First-principles data

DFT (r2SCAN) run on low-density a-InGaZnO4 (ρ = 5.53 g/cm³), Zn atom (bonded to 4 O and 1 H; to 4 O without the defect; 2.18 Å from the defect) at interstitial H (charge -1; as H on metal; nearest metals In at 1.9 Å, In at 2.0 Å, Zn at 2.2 Å, Ga at 3.2 Å and Zn at 3.3 Å) (remark: not checked against measurements; a learned potential made the glass; usually not the lowest form at this charge; without the cell's charged background, about 0.2 eV higher per unit of positive charge; with the core hole its sign may differ) finished: Zn 1s BE shift (initial state only) vs. mean Zn BE of the defect-free film = 0.21 eV, initial-state ΔBE(Zn 1s) vs. the same atom without the defect = -0.08 eV